Simulation summary

an As vacancy with added 2 F near the interface of Al2O3 on Ga-terminated GaAs(001), 1.7 Å into the GaAs from interface 1, the upper cation-terminated (001) face of GaAs against Al2O3 by HSE06 (remark: one site in one model; the defect moves or rebonds away from this site; not checked against measurements) => binding energy (positive if bound) relative to 2 separate atoms of interstitial F 8.4 Å into the GaAs (Fermi level at the CBM of GaAs) 2.67 eV